{"compound": "monoclinic HfO2", "space_group": "P21/c", "system": "W on Hf's site next to interstitial H, in its lowest form at each charge", "method": "HSE06", "remark": "the supercell may bias an open shell's anisotropy; not checked against measurements", "slope of the formation energy with tensile biaxial strain in the (001) plane (charge +1, Fermi level at the valence band top) [meV/%]": 21, "slope of the formation energy with tensile strain under uniaxial stress along [100] (charge +1, Fermi level at the valence band top) [meV/%]": 22}
{"compound": "polar orthorhombic (Pca21) Hf0.5Zr0.5O2 with Gd on 6.25% of the cation sites and compensating vacancies on 1.56% of the O sites", "system": "(001) film at -2% biaxial strain, one quasi-random Hf15Zr15Gd2O63 cell, single domain, axis 1 the long one and 3 along the polarization as counted from fluorite", "method": "r2SCAN+rVV10", "remark": "not checked against measurements", "elastic constant C44 [GPa]": 90, "elastic constant C55 [GPa]": 91, "elastic constant C66 [GPa]": 134}
{"compound": "SiH2(NHtBu)2 adsorbed on β-Si3N4(0001) with 6.0 F and 6.0 NH per nm²", "system": "coverage 0.67 × 10¹⁴ cm⁻², molecular state", "method": "RPBE-D3//r2SCAN+rVV10", "remark": "not checked against measurements", "adsorption energy (negative if bound) [eV]": -0.65}
{"compound": "B4 ZnO", "system": "Fe atom occupying a Zn lattice site (Fe_Zn)", "method": "DD-RSH-CAM", "remark": "this charge state isn't settled", "distance from the Fe atom to its nearest neighbour, O (charge +2) [Å]": 1.88, "displacement of the Fe atom from the lattice site (charge +2) [Å]": 0.01, "distance from the Fe atom to its nearest neighbour, O (charge +1) [Å]": 1.88, "displacement of the Fe atom from the lattice site (charge +1) [Å]": 0.01}
{"compound": "amorphous InGaZnO_x (In/Ga/Zn molar ratio 10/1/1)", "system": "O atom (bonded to 4 In at 2.02 to 2.63 Å), sample 3, generated by quenching, no defect introduced", "method": "HSE06 on r2SCAN geometries", "remark": "such values missed their lab check; a learned potential made the glass", "quadrupole coupling C_Q of ¹⁷O [MHz]": 3.46}
{"compound": "gaseous YCl2(OMe)", "system": "name: dichloro(methoxo)yttrium", "method": "B2GP-PLYP-D3(BJ)//ωB97X-D3(BJ)", "remark": "not checked against measurements", "vertical ionization energy [eV]": 10.68, "adiabatic ionization energy [eV]": 9.87, "vertical electron affinity [eV]": 0.93, "adiabatic electron affinity [eV]": 1.08, "anion vertical detachment energy [eV]": 1.27}
{"compound": "a-GaZnO (Ga:Zn = 1:5)", "system": "O atom (neighbours Ga at 1.91 Å (which has 4 O), Zn at 2.02 Å (3 O), Zn at 2.04 Å (4 O), Zn at 2.10 Å (4 O); 3.43 Å from the defect) at an O vacancy (charge +1; the missing O was bonded to 1 Ga and 2 Zn; nearest metals Zn at 1.7 Å, Zn at 1.8 Å, Ga at 2.5 Å, Zn at 2.7 Å and Zn at 2.8 Å)", "method": "HSE06 on r2SCAN geometries", "remark": "a learned potential made the glass; this form is never the stable one in HSE06", "net s spin on the atom (in its PAW sphere) [electrons]": 0.005, "net p spin on the atom (in its PAW sphere) [electrons]": 0.038}
{"compound": "the gas-phase dissociative ionization e⁻ + Al(OiPr)2 → Al(OiPr)⁺ + OiPr + 2 e⁻", "method": "ωB97M-V//ωB97X-D3(BJ)", "remark": "not checked against measurements", "thermochemical threshold energy at 0 K [eV]": 11.24}